1. nickel copper arsenide (NiCuAs) in P4/nmm: SevenNet-l3i5 (machine-learned potential) (remark: doubtful: it relaxed to a cell whose proportions differ from the given one's by over 8%) ΔE_f -0.2 eV per atom
2. magnesium indium oxide (Mg3In2O6) in R3m: BEEF-vdW ΔE_f -2.2 eV per atom
3. Ir-In compound IrIn2 in C2/m: GGA-PBEsol ΔE_f -0.1 eV per atom
4. Hf2V4CN5 in P3m1: PET-MAD-S 1.6 (machine-learned potential) ΔE_f -1.3 eV per atom